First-principles data

When migration of the fluorine interstitial in AlTi (P4/mmm, no. 123) (in the slowest direction, within the (001) plane) is calculated with r²SCAN+rVV10 + harmonic transition-state theory on rescaled r²SCAN geometries and vibrations (remark: not checked against measurements; run without spin, though r2SCAN would give the crystal moments), the log10 of the diffusivity in m²/s (100 °C) is -16.2, the log10 of the diffusivity in m²/s (400 °C) is -11.9, the log10 of the diffusivity in m²/s (800 °C) is -9.9, the activation energy of diffusion (Arrhenius slope at 400 °C) is 0.72 eV and the log10 of the diffusion prefactor D0 in m²/s (400 °C) is -6.5.